Computed values

At the r2SCAN level, Pd9PtIn2 (P4/mmm) shows a 5p orbital population per In atom (occupied states) of 1.9 and a normalized first moment of the occupied In 5p projected density of states about EF of -3.69 eV.

At the r2SCAN+rVV10 level, Zr4SiTe5 (C2/m) shows a 4d orbital population per Zr atom (occupied states) of 3.0, a normalized first moment of the occupied Zr 4d projected density of states about EF of -2.63 eV, a 3p orbital population per Si atom (occupied states) of 3.1, a normalized first moment of the occupied Si 3p projected density of states about EF of -2.71 eV, a 5s orbital population per Te atom (occupied states) of 1.8 and a normalized first moment of the occupied Te 5s projected density of states about EF of -11.26 eV.

According to r2SCAN, Gd2CoSn4 (Amm2) has a 5d orbital population per Gd atom (occupied states) of 2.3, a normalized first moment of the occupied Gd 5d projected density of states about EF of -2.27 eV, a 4f orbital population per Gd atom (occupied states) of 7.1, a normalized first moment of the occupied Gd 4f projected density of states about EF of -5.69 eV, a 3d orbital population per Co atom (occupied states) of 8.0 and a normalized first moment of the occupied Co 3d projected density of states about EF of -1.77 eV.

According to r2SCAN, Y2Ga3Al2 (Cmcm) has a 4d orbital population per Y atom (occupied states) of 2.1, a normalized first moment of the occupied Y 4d projected density of states about EF of -2.21 eV, a 4s orbital population per Ga atom (occupied states) of 1.0, a normalized first moment of the occupied Ga 4s projected density of states about EF of -7.18 eV, a 4p orbital population per Ga atom (occupied states) of 2.4 and a normalized first moment of the occupied Ga 4p projected density of states about EF of -3.12 eV.

According to r2SCAN+U, NaLa2CoO6 (P21/c) has a 5d orbital population per La atom (occupied states) of 1.1, an occupied La 5d band centre relative to the VBM of -2.24 eV, a 4f orbital population per La atom (occupied states) of 0.2, an occupied La 4f band centre relative to the VBM of -1.38 eV, a 3d orbital population per Co atom (occupied states) of 6.7 and an occupied Co 3d band centre relative to the VBM of -4.61 eV.

At the r2SCAN level, Ti2V2W3 (R-3m) shows a 3d orbital population per Ti atom (occupied states) of 2.9, a normalized first moment of the occupied Ti 3d projected density of states about EF of -1.67 eV, a 3d orbital population per V atom (occupied states) of 3.9, a normalized first moment of the occupied V 3d projected density of states about EF of -1.49 eV, a 5d orbital population per W atom (occupied states) of 5.1 and a normalized first moment of the occupied W 5d projected density of states about EF of -2.21 eV.

At the r2SCAN level, CaCo2CP (Cmcm) shows a 3d orbital population per Co atom (occupied states) of 7.9, a normalized first moment of the occupied Co 3d projected density of states about EF of -2.49 eV, a 2p orbital population per C atom (occupied states) of 3.3, a normalized first moment of the occupied C 2p projected density of states about EF of -4.09 eV, a 3p orbital population per P atom (occupied states) of 3.9 and a normalized first moment of the occupied P 3p projected density of states about EF of -4.79 eV.

At the r2SCAN+rVV10 level, Cs2Ag2PaSe4 (C2/m) shows a 5p orbital population per Cs atom (occupied states) of 6.0, an occupied Cs 5p band centre relative to the VBM of -9.53 eV, a 4d orbital population per Ag atom (occupied states) of 9.8, an occupied Ag 4d band centre relative to the VBM of -4.52 eV, a 6d orbital population per Pa atom (occupied states) of 2.4 and a 5f orbital population per Pa atom (occupied states) of 1.9.

At the r2SCAN level, Ba2Ag6Zn3 (P-62m) shows a 5p orbital population per Ba atom (occupied states) of 6.0, a normalized first moment of the occupied Ba 5p projected density of states about EF of -13.88 eV, a 4d orbital population per Ag atom (occupied states) of 9.9, a normalized first moment of the occupied Ag 4d projected density of states about EF of -4.86 eV, a 3d orbital population per Zn atom (occupied states) of 10 and a normalized first moment of the occupied Zn 3d projected density of states about EF of -7.55 eV.

According to r2SCAN, Co10SnB3 (Fm-3m) has a 3d orbital population per Co atom (occupied states) of 7.8, a normalized first moment of the occupied Co 3d projected density of states about EF of -2.31 eV, a 5s orbital population per Sn atom (occupied states) of 1.4, a normalized first moment of the occupied Sn 5s projected density of states about EF of -8.83 eV, a 5p orbital population per Sn atom (occupied states) of 3.0 and a normalized first moment of the occupied Sn 5p projected density of states about EF of -4.49 eV.

At the r2SCAN+rVV10 level, K2CeNp2S6 (C2/m) shows a 3p orbital population per K atom (occupied states) of 6.0, an occupied K 3p band centre relative to the VBM of -14.03 eV, a 5d orbital population per Ce atom (occupied states) of 2.0, a 4f orbital population per Ce atom (occupied states) of 1.1, an occupied Ce 4f band centre relative to the VBM of -0.90 eV and a 6d orbital population per Np atom (occupied states) of 2.0.

At the r2SCAN+rVV10 level, C7H14F3O3STe2 (P-1) shows a 2p orbital population per C atom (occupied states) of 2.9, an occupied C 2p band centre relative to the VBM of -5.13 eV, a 1s orbital population per H atom (occupied states) of 0.7, an occupied H 1s band centre relative to the VBM of -5.31 eV, a 2p orbital population per O atom (occupied states) of 4.8 and an occupied O 2p band centre relative to the VBM of -4.00 eV.

At the r2SCAN level, La2Ir2Cu (C2/c) shows a 3d orbital population per Cu atom (occupied states) of 9.7 and a normalized first moment of the occupied Cu 3d projected density of states about EF of -2.82 eV.

At the r2SCAN+U level, BiGa2CrO6 (C2/c) shows a 4p orbital population per Ga atom (occupied states) of 0.8, an occupied Ga 4p band centre relative to the VBM of -4.24 eV, a 3d orbital population per Cr atom (occupied states) of 4.0, an occupied Cr 3d band centre relative to the VBM of -2.08 eV, a 2p orbital population per O atom (occupied states) of 5.0 and an occupied O 2p band centre relative to the VBM of -3.14 eV.

According to r2SCAN, Cu5Au5In2 (C2/m) has a 3d orbital population per Cu atom (occupied states) of 9.8, a normalized first moment of the occupied Cu 3d projected density of states about EF of -2.67 eV, a 5d orbital population per Au atom (occupied states) of 9.7, a normalized first moment of the occupied Au 5d projected density of states about EF of -5.02 eV, a 5s orbital population per In atom (occupied states) of 1.3 and a normalized first moment of the occupied In 5s projected density of states about EF of -6.28 eV.

At the r2SCAN level, Lu3Ni6Si2 (Im-3m) shows a 5d orbital population per Lu atom (occupied states) of 2.3, a normalized first moment of the occupied Lu 5d projected density of states about EF of -2.80 eV, a 4f orbital population per Lu atom (occupied states) of 14, a normalized first moment of the occupied Lu 4f projected density of states about EF of -4.57 eV, a 3d orbital population per Ni atom (occupied states) of 8.9 and a normalized first moment of the occupied Ni 3d projected density of states about EF of -2.26 eV.

At the r2SCAN level, Na2CaS3 (P-1) shows a 3p orbital population per S atom (occupied states) of 5.0 and an occupied S 3p band centre relative to the VBM of -1.71 eV.

According to r2SCAN+rVV10, CsLaCd2Cl8 (P-1) has a 5p orbital population per Cs atom (occupied states) of 6.0, an occupied Cs 5p band centre relative to the VBM of -6.06 eV, a 5d orbital population per La atom (occupied states) of 1.5, a 4f orbital population per La atom (occupied states) of 0.2, an occupied La 4f band centre relative to the VBM of -1.01 eV and a 4d orbital population per Cd atom (occupied states) of 10.

According to r2SCAN, Ca3PdZn (P21/m) has a 4d orbital population per Pd atom (occupied states) of 9.7, a normalized first moment of the occupied Pd 4d projected density of states about EF of -2.87 eV, a 3d orbital population per Zn atom (occupied states) of 10 and a normalized first moment of the occupied Zn 3d projected density of states about EF of -7.51 eV.

According to r2SCAN, Hg3OCl4 (P213) has a 5d orbital population per Hg atom (occupied states) of 9.8, an occupied Hg 5d band centre relative to the VBM of -5.08 eV, a 2p orbital population per O atom (occupied states) of 5.1, an occupied O 2p band centre relative to the VBM of -2.51 eV, a 3p orbital population per Cl atom (occupied states) of 5.6 and an occupied Cl 3p band centre relative to the VBM of -1.46 eV.

At the r2SCAN level, HfTa5C4 (C2/m) shows a 5d orbital population per Hf atom (occupied states) of 3.0, a 5d orbital population per Ta atom (occupied states) of 3.8, a normalized first moment of the occupied Ta 5d projected density of states about EF of -3.19 eV, a 2p orbital population per C atom (occupied states) of 3.3 and a normalized first moment of the occupied C 2p projected density of states about EF of -4.54 eV.

At the r2SCAN level, CaPtZnGa2 (Imm2) shows a 4p orbital population per Ga atom (occupied states) of 2.6 and a normalized first moment of the occupied Ga 4p projected density of states about EF of -3.15 eV.

At the r2SCAN+U level, Rb2NpO2Cl4 (C2/m) shows a 2p orbital population per O atom (occupied states) of 4.3, an occupied O 2p band centre relative to the VBM of -2.70 eV, a 3p orbital population per Cl atom (occupied states) of 5.5 and an occupied Cl 3p band centre relative to the VBM of -1.03 eV.

At the r2SCAN+rVV10 level, BaZn2SnBi (P4/nmm) shows a 5p orbital population per Ba atom (occupied states) of 6.0, a normalized first moment of the occupied Ba 5p projected density of states about EF of -14.24 eV, a 3d orbital population per Zn atom (occupied states) of 10, a normalized first moment of the occupied Zn 3d projected density of states about EF of -7.76 eV, a 5s orbital population per Sn atom (occupied states) of 1.7 and a normalized first moment of the occupied Sn 5s projected density of states about EF of -7.67 eV.

According to r2SCAN, ScRhGa2 (Cmcm) has a 3d orbital population per Sc atom (occupied states) of 1.7, a normalized first moment of the occupied Sc 3d projected density of states about EF of -2.05 eV, a 4d orbital population per Rh atom (occupied states) of 8.4, a normalized first moment of the occupied Rh 4d projected density of states about EF of -2.66 eV, a 4s orbital population per Ga atom (occupied states) of 1.1 and a normalized first moment of the occupied Ga 4s projected density of states about EF of -6.91 eV.

At the r2SCAN level, BaY(BO3)2 (C2/c) shows a 5p orbital population per Ba atom (occupied states) of 5.9, a normalized first moment of the occupied Ba 5p projected density of states about EF of -10.21 eV, a 4d orbital population per Y atom (occupied states) of 1.1, a normalized first moment of the occupied Y 4d projected density of states about EF of -3.16 eV, a 2p orbital population per B atom (occupied states) of 1.0 and a normalized first moment of the occupied B 2p projected density of states about EF of -4.01 eV.

At the r2SCAN+rVV10 level, Rb6Pd3Br4Cl8 (Amm2) shows a 4p orbital population per Rb atom (occupied states) of 6.0, an occupied Rb 4p band centre relative to the VBM of -9.39 eV, a 4d orbital population per Pd atom (occupied states) of 8.8, an occupied Pd 4d band centre relative to the VBM of -1.54 eV, a 4p orbital population per Br atom (occupied states) of 5.5 and an occupied Br 4p band centre relative to the VBM of -1.75 eV.

At the r2SCAN+rVV10 level, AgBi3 (Imm2) shows a 4d orbital population per Ag atom (occupied states) of 9.8, a normalized first moment of the occupied Ag 4d projected density of states about EF of -5.16 eV, a 6s orbital population per Bi atom (occupied states) of 1.9, a normalized first moment of the occupied Bi 6s projected density of states about EF of -10.92 eV, a 6p orbital population per Bi atom (occupied states) of 3.2 and a normalized first moment of the occupied Bi 6p projected density of states about EF of -2.82 eV.

According to r2SCAN, Ru2MoGa (Fm-3m) has a 4p orbital population per Ga atom (occupied states) of 2.2 and a normalized first moment of the occupied Ga 4p projected density of states about EF of -4.51 eV.

According to r2SCAN, Li3LaBi2S6 (C2/m) has a 3p orbital population per S atom (occupied states) of 4.9 and an occupied S 3p band centre relative to the VBM of -2.04 eV.

According to r2SCAN+rVV10, C24H26Cd2N4O10 (P-1) has a 2p orbital population per C atom (occupied states) of 2.6, an occupied C 2p band centre relative to the VBM of -4.76 eV, a 2p orbital population per O atom (occupied states) of 4.8 and an occupied O 2p band centre relative to the VBM of -3.42 eV.

According to r2SCAN+U, Na6Mn2V4O15 (P2/c) has a 3d orbital population per Mn atom (occupied states) of 5.1, an occupied Mn 3d band centre relative to the VBM of -2.33 eV, a 3d orbital population per V atom (occupied states) of 3.0, an occupied V 3d band centre relative to the VBM of -4.37 eV, a 2p orbital population per O atom (occupied states) of 4.9 and an occupied O 2p band centre relative to the VBM of -3.36 eV.